Simulation summary

At the PBEsol level, BaMg(CO3)2 [R-3] (window: 80 400) shows a strongest Raman line between 80 and 400 cm⁻¹ of 118 cm⁻¹, a scattering efficiency of the strongest Raman line between 80 and 400 cm⁻¹ of 123.9 10⁻⁹ per cm and steradian, a scattering efficiency of all the Raman lines between 80 and 400 cm⁻¹, longitudinal ones aside of 154.5 10⁻⁹ per cm and steradian, a share of the strongest Raman line between 80 and 400 cm⁻¹ in the area of all above 50 cm⁻¹, longitudinal ones aside of 61 % and a highest vibration at Γ, without the longitudinal shift of 1438 cm⁻¹.